Simulation summary

r2SCAN+rVV10 gives C₁₃H₇F₆N₅ in C2/c a VB1–VB2 splitting of 0.00 eV.
r²SCAN predicts that SrLa₂Ir₉ in R3̄m has an optical reflectivity R at 450 nm of 59 %, an optical reflectivity R at 550 nm of 61 %, an optical reflectivity R at 633 nm of 64 % and an optical reflectivity R at 650 nm of 65 %.